Computed values

[RPBE] isolated Ru adatom on Co(0001) whose top layer contains Pb at a fraction of 1/4 (remark: the added element's arrangement is assumed): distance to the nearest Co atom (at the easiest hop's saddle) = 2.23 Å, height above the clean surface's outermost atom (at the easiest hop's saddle) = 0.64 Å, Bader charge (at the easiest hop's saddle) = -0.23 e, magnitude of its Hirshfeld spin moment (at the easiest hop's saddle) = 1.60 μB